Simulation summary

r2SCAN meta-GGA run on an extra F atom in amorphous WSi2, in one cell, at the most stable site, with nearby atoms Si 1.65, Si 2.71, Si 2.72 Å away (remark: a most stable site has a host atom moved to another place, and a lower one may have been missed; a learned potential made the glass) finished: partial charge on fluorine from Bader analysis = -0.91 e, approximate partial volume of F = 8.9 Å3, largest shift in a host atom's position (one silicon atom) = 2.62 Å
rev-vdW-DF2 run on bilayer MoSi2N4 with parallel layers, slid halfway from AbBcBbA BcCaCcB toward AbBcBbA CaAbAaC stacking, under a vertical pressure of 8 GPa, sites lettered from the bottom, anions in capitals (remark: not checked against measurements) finished: energy (enthalpy) relative to AbBcBbA BcCaCcB stacking = 38.05 meV per unit cell, vdW gap d_vdW (atomic plane to atomic plane) = 2.646 Å
r2SCAN meta-GGA run on cuprite (copper(I) oxide), N-Zn pair (N_O–Zn_Cu), in its lowest form at each charge (remark: not checked against measurements) finished: relaxation volume of the defect with charge 0 = 1.3 Å3, slope of the defect formation energy versus biaxial strain in the (001) plane (tensile positive) for charge state 0 = -3 meV/%, dE_f/dε for uniaxial stress ∥ [110] (ε > 0 in tension, q = 0, min. over orientations) = -4 meV/%, dE_f/dε for uniaxial stress ∥ [110] (ε > 0 in tension, q = 0, max. over orientations) = 3 meV/%
r2SCAN with half a core hole run on non-crystalline In–Ga–Zn oxide with [In]:[Ga]:[Zn] = 2:3:1, O atom (neighbours Ga at 1.86 Å (which has 4 O), Zn at 1.88 Å (4 O), In at 2.10 Å (6 O)), defect-free, quenched sample 8, 1 eV broadening, energy scale calibrated to ZnO's measured peak (remark: not checked against measurements; a learned potential made the glass) finished: O K-edge XANES peak height (absolute cross section, peak 1 of 2) = 1.21 Mb, σ_abs at O K-edge peak 2 of 2 = 0.96 Mb